Computed values

r²SCAN+rVV10 gives scandium-doped wurtzite GaN (33.3% of cation sites) with dopants only in alternate basal planes (Ga<sub>32</sub>Sc<sub>16</sub>N<sub>48</sub> periodic cell, no epitaxial constraint, relaxed lattice, free of domain walls) (remark: not checked against measurements) a piezoelectric constant e33 of 1.31 C/m², a piezoelectric constant e31 of -0.43 C/m², a piezoelectric constant e15 of -0.31 C/m² and a piezoelectric constant e31,f of a clamped film of -1.04 C/m².
DFT (LDA) predicts that wurtzite AlN containing 4.17 at.% gadolinium relative to total cations (zero stress, one Al<sub>46</sub>Gd<sub>2</sub>N<sub>48</sub> special quasirandom structure (SQS), single-domain) (remark: not checked against measurements) has a piezoelectric constant e33 of 1.69 C/m², a piezoelectric constant e31 of -0.67 C/m², a piezoelectric constant e15 of -0.39 C/m² and a piezoelectric constant e31,f of a clamped film of -1.24 C/m².
r²SCAN+rVV10 gives polar orthorhombic HfO<sub>2</sub> with Ce substituting for 18.8% of the cations (unstressed, one Hf<sub>26</sub>Ce<sub>6</sub>O<sub>64</sub> special quasi-random structure, single-domain, long axis labelled 1, positive 3 along the polarization relative to the fluorite parent phase) (remark: not checked against measurements) a piezoelectric constant e33 of -1.54 C/m², a piezoelectric constant e31 of -1.27 C/m², a piezoelectric constant e32 of -1.37 C/m², a piezoelectric constant e15 of -0.12 C/m² and a piezoelectric constant e24 of 0.65 C/m².
DFT (LDA) predicts that Mg-Ti co-doped wurtzite AlN with 4.17% Mg and 4.17% Ti on the cation sites (zero stress, one Al<sub>44</sub>Mg<sub>2</sub>Ti<sub>2</sub>N<sub>48</sub> special quasirandom structure (SQS), single-domain) (remark: not checked against measurements) has a piezoelectric constant e33 of 1.76 C/m², a piezoelectric constant e31 of -0.66 C/m², a piezoelectric constant e15 of -0.34 C/m² and a piezoelectric constant e31,f of a clamped film of -1.27 C/m².
DFT (PBEsol) gives Hf<sub>0.5</sub>Zr<sub>0.5</sub>O<sub>2</sub> in the polar orthorhombic Pca2_1 phase (ε<sub>biax</sub> = 0%, (011) film, one Hf<sub>16</sub>Zr<sub>16</sub>O<sub>64</sub> SQS, monodomain, axes: 1 long, 3 along P (P = 0 in fluorite)) (remark: not checked against measurements) a piezoelectric constant e33 of -1.43 C/m², a piezoelectric constant e31 of -1.54 C/m², a piezoelectric constant e32 of -1.58 C/m², a piezoelectric constant e15 of -0.24 C/m² and a piezoelectric constant e24 of 0.73 C/m².
r²SCAN+rVV10 gives Ca-Zr co-doped wurtzite Al<sub>0.75</sub>Sc<sub>0.25</sub>N with 8.33% Ca and 8.33% Zr on the cation sites (zero stress, one Al<sub>28</sub>Sc<sub>12</sub>Zr<sub>4</sub>Ca<sub>4</sub>N<sub>48</sub> special quasirandom structure (SQS), single-domain) (remark: not checked against measurements) a piezoelectric constant e33 of 2.63 C/m², a piezoelectric constant e31 of -0.74 C/m², a piezoelectric constant e15 of -0.28 C/m² and a piezoelectric constant e31,f of a clamped film of -2.53 C/m².
DFT (LDA) predicts that polar orthorhombic (Pca21) Hf<sub>0.5</sub>Zr<sub>0.5</sub>O<sub>2</sub> with Zn on 3.12% of the cation sites and compensating vacancies on 1.56% of the O sites (ε<sub>biax</sub> = -2%, (001) film, one Zr<sub>16</sub>Hf<sub>15</sub>ZnO<sub>63</sub> SQS, monodomain, axes: 1 long, 3 along P (P = 0 in fluorite)) (remark: not checked against measurements) has a piezoelectric constant e33 of -0.96 C/m², a piezoelectric constant e31 of -0.51 C/m², a piezoelectric constant e32 of -1.82 C/m², a piezoelectric constant e15 of 0.02 C/m² and a piezoelectric constant e24 of 0.88 C/m².
hybrid DFT (HSE06) predicts that wurtzite Ga<sub>0.75</sub>Sc<sub>0.25</sub>N containing 2.08 at.% lanthanum relative to total cations (zero stress, one Ga<sub>35</sub>Sc<sub>12</sub>LaN<sub>48</sub> special quasirandom structure (SQS), single-domain) (remark: not checked against measurements) has a piezoelectric constant e33 of 1.51 C/m², a piezoelectric constant e31 of -0.49 C/m², a piezoelectric constant e15 of -0.29 C/m² and a piezoelectric constant e31,f of a clamped film of -1.16 C/m².
r²SCAN+rVV10 gives polar Pca2₁ ZrO<sub>2</sub> with cation-site fractions of 6.25% Sc and 6.25% Nb (unstressed, one Zr<sub>28</sub>Sc<sub>2</sub>Nb<sub>2</sub>O<sub>64</sub> special quasi-random structure, single-domain, long axis labelled 1, positive 3 along the polarization relative to the fluorite parent phase) (remark: not checked against measurements) a piezoelectric constant e33 of -1.66 C/m², a piezoelectric constant e31 of -1.92 C/m², a piezoelectric constant e32 of -1.97 C/m², a piezoelectric constant e15 of -0.30 C/m² and a piezoelectric constant e24 of 0.76 C/m².
DFT (PBEsol) gives polar orthorhombic (Pca21) HfO2 with Zr on 50% of the cation sites, with the dopants filling adjacent cation planes in turn, normal to the polar phase's b axis (stress-free, Hf16Zr16O64 cell, single domain, axis 1 the long one and 3 along the polarization as counted from fluorite) (remark: not checked against measurements) a piezoelectric constant e33 of -1.45 C/m², a piezoelectric constant e31 of -1.54 C/m², a piezoelectric constant e32 of -1.58 C/m², a piezoelectric constant e15 of -0.24 C/m² and a piezoelectric constant e24 of 0.73 C/m².
DFT (PBEsol) predicts that polar orthorhombic (Pca21) Hf0.5Zr0.5O2 with Al on 12.5% of the cation sites and compensating vacancies on 3.12% of the O sites ((001) film at 0% biaxial strain, one quasi-random Hf14Zr14Al4O62 cell, single domain, axis 1 the long one and 3 along the polarization as counted from fluorite) (remark: not checked against measurements; the polar phase is strongly distorted; a more distorted form of the stress-free polar phase is lower; linear only in small strains) has a piezoelectric constant e33 of -7.35 C/m², a piezoelectric constant e31 of -0.67 C/m², a piezoelectric constant e32 of -5.28 C/m², a piezoelectric constant e15 of 0.23 C/m² and a piezoelectric constant e24 of 0.77 C/m².
r²SCAN+rVV10 predicts that wurtzite Ga<sub>0.75</sub>Sc<sub>0.25</sub>N containing 25 at.% aluminum relative to total cations (zero stress, one Ga<sub>24</sub>Sc<sub>12</sub>Al<sub>12</sub>N<sub>48</sub> special quasirandom structure (SQS), single-domain) (remark: not checked against measurements) has a piezoelectric constant e33 of 1.76 C/m², a piezoelectric constant e31 of -0.58 C/m², a piezoelectric constant e15 of -0.27 C/m² and a piezoelectric constant e31,f of a clamped film of -1.40 C/m².